Simulation summary

Crystal, Symmetry, Case, Method, Remark, Result, observed
POF3, #14, -, r2SCAN+D4, -, volume 13.9 Å³ per atom, -
MgFe2CrO6, #46, -, DFT (r2SCAN), -, density 4.43 g/cm³; energy above competing phases 83 meV/atom; cohesive energy 5.20 eV/atom, -
Cs4Mn3Br12, Im-3m, -, r2SCAN+U, -, density 4.33 g/cm³; energy above competing phases 29 meV/atom; states at Fermi level 0.14 per eV per atom, -
MnSnAs2, #122, -, DFT (r2SCAN), -, energy of formation -0.23 eV per atom, -
ordered Mg0.75Zn0.25S, #215, -, hybrid DFT (HSE06), -, volume 22.0 Å³ per atom, -
Be10Al2C5N2, #160, compare: mixture, BEEF-vdW against the same mixture, -, energy in BEEF-vdW above the mixture of its competing phases 41 meV per atom, -
KC8Br, #65, -, r2SCAN+rVV10, -, energy of formation -0.35 eV per atom, -
CsSrBr2Cl, #132, -, r2SCAN+rVV10, -, theoretical band gap 5.27 eV, -
LiMg2AlS4, #31, -, DFT (r2SCAN), -, density 2.05 g/cm³; energy above competing phases 11 meV/atom; cohesive energy 4.12 eV/atom, -
KMn2AsS, #107, -, r2SCAN+rVV10, -, density 3.82 g/cm³; energy above competing phases -33 meV/atom; cohesive energy 3.73 eV/atom, -
PbNb(BF4)F6, #1, -, hybrid DFT (HSE06), -, theoretical least direct gap 6.29 eV, -
Cs2CaNiCl6, #187, -, DFT (r2SCAN), -, volume 30.0 Å³ per atom, -
BiB2O3F3, P1, -, HSE06 with spin-orbit coupling, -, theoretical band gap 5.42 eV, -
chalcopyrite NaPN2, #122, -, DFT (PBE), -, energy of formation -0.61 eV per atom, -
CaSb2Br2, R-3m, -, r2SCAN+rVV10, -, energy of formation -1.33 eV per atom, -
Mn4CSe2, #98, -, DFT (r2SCAN), -, net moment 0.00 μB per atom, -
alpha-V2O5, Pmmn, -, DFT (r2SCAN), -, density 3.39 g/cm³; cohesive energy 5.83 eV/atom, "density = 3.36 g/cm³ (orthorhombic), cohesive energy = 3802 kJ/mol (orthorhombic, atomization energy at 0 K)"
V3AsN, Cmcm, -, DFT (r2SCAN), -, largest atomic moment 0.93 μB; magnetisation 0.00 T; size of the spin polarisation at Fermi level 0.0 %; lead of parallel spins over the best other order -14.9 meV per magnetic atom, -
Mn2GeO4, #227, -, DFT (r2SCAN), -, volume 11.1 Å³ per atom, -
Tl2SnTe2, #1, no spin, r2SCAN+rVV10, -, theoretical band gap 0.64 eV, -
PbHfF6, #67, -, DFT (r2SCAN), -, net moment 0.00 μB per atom, -
La3GdO4Cl4, #25, -, DFT (r2SCAN), -, largest atomic moment 6.86 μB; magnetisation 0.00 T; lead of parallel spins over the best other order 0.0 meV per magnetic atom, -
Na2(OH)I, #62, -, DFT (PBE), -, theoretical band gap 3.62 eV, -
NaTiSi2O6, C2/c, -, DFT (r2SCAN), the magnetic order is undecided, net moment 0.10 μB per atom, -